Simulation summary

W₈Ti₇ (P4₂/mnm) / revTPSS / formation energy: 0.05 eV atom⁻¹
Cr2UO6 (P-31m) / r2SCAN+rVV10 / formation energy: -2.86 eV atom⁻¹
InAsTe₃ (R3m) / r²SCAN / formation energy: -0.17 eV atom⁻¹
Ti16MnC8As7 (P-6m2), no spin / r²SCAN / formation energy: -0.88 eV atom⁻¹
ordered Hf₀.₅Ti₁.₅N (Amm2) / GGA-PBEsol / formation energy: -1.41 eV atom⁻¹
Ir₄SnBa₅O₁₈ (P1) / r²SCAN / formation energy: -1.75 eV atom⁻¹
Sc5In (Cmmm) / r²SCAN / formation energy: -0.21 eV atom⁻¹
ordered Mg₀.₂₅Hg₀.₂₅Zn₀.₅S (I4̄) / r²SCAN / formation energy: -0.95 eV atom⁻¹
Al₁₂GaSc₁₁N₂₄ (Pm) / HSE / formation energy: -1.54 eV atom⁻¹
SnCd₇Be₈Ge₁₆P₃₂ (I4̄), ISPIN = 1 / r2SCANh / formation energy: -0.18 eV atom⁻¹
Cr₇InBa₈F₄₀ (P1) / r2SCAN+U / formation energy: -3.59 eV atom⁻¹
Al₂Ca₂Ge₃ (C2/m) / r²SCAN / formation energy: -0.52 eV atom⁻¹
CeRbTe₂ (R3̄m) / r2SCAN+rVV10 / formation energy: -1.67 eV atom⁻¹
scheelite WSrO₄ (I4₁/a) / r2SCAN+rVV10 / formation energy: -2.92 eV atom⁻¹ [lab value: formation enthalpy -393 kcal/mol (298 K)]
Al₃Hf₄C₆ (P6₃/mmc) / r²SCAN / formation energy: -0.77 eV atom⁻¹
MoNa₃N₃ (Cc) / r²SCAN / formation energy: -0.55 eV atom⁻¹